At the GGA-PBEsol level, half-Heusler TiPtGe shows a G_VRH of 64.53 GPa, an E_VRH of 171.7 GPa, an elastic constant C11 of 224.7 GPa, an elastic constant C12 of 140.1 GPa, an elastic constant C44 of 85.61 GPa and a ν_VRH of 0.330.
According to PET-OMAD-S (machine-learned potential), ordered Cd0.25Hg0.5Zn0.25S (I-42m) has a G_VRH of 19.72 GPa, an E_VRH of 53.56 GPa, an elastic constant C11 of 78.54 GPa, an elastic constant C12 of 55.85 GPa, an elastic constant C13 of 55.37 GPa and an elastic constant C33 of 76.10 GPa.
At the PET-MAD-S 1.6 (machine-learned potential) level, Mo3In (P4/mmm) (remark: doubtful: it relaxed to a cell whose proportions differ from the given one's by over 8%) shows a G_VRH of 60.14 GPa, an E_VRH of 161.3 GPa, an elastic constant C11 of 246.7 GPa, an elastic constant C12 of 120.5 GPa, an elastic constant C13 of 145.9 GPa and an elastic constant C33 of 203.8 GPa.
At the PET-OMAD-S (machine-learned potential) level, Au2AgIn (P4/mmm) shows a G_VRH of 15.35 GPa, an E_VRH of 44.07 GPa, a ν_VRH of 0.435, a longitudinal sound velocity vl (polycrystalline) of 3.058 km s⁻¹, a polycrystalline shear wave velocity of 1.036 km s⁻¹ and a ΘD (elastic) of 134.1 K.